{"compound": "orthorhombic Ga₄MoO₁₆Sb₂W", "space_group": "Immm", "method": "DFT (PBEsol)", "energy of mixing from MoGa2SbO8 and WGa2SbO8 in the Cmmm structure [meV/atom]": -1.471}